| crystal | symmetry | system | functional | result | observed |
|---|---|---|---|---|---|
| cesium bismuth tantalum oxide CsBiTa2O7 | Amm2 | - | r²SCAN | formation energy -2.6 eV per atom | - |
| iron nickel arsenide Fe5NiAs6 | C2/m | transition: Néel | PBE linear response | Weiss temperature from linear-response exchange parameters 229 K | - |
| silver indium sulfide | R-3m | - | r2SCAN+rVV10 | theoretical density 6.06 g/cm³; energy relative to competing phases 6 meV atom⁻¹; atomization energy per atom 3.53 eV per atom | AgInS2 (chalcopyrite, I-42d): density 5 g/cm³ (low-temperature form) |
| La5Ni2Sn | I4/mcm | - | r²SCAN | atomic volume 28 Å³/atom | - |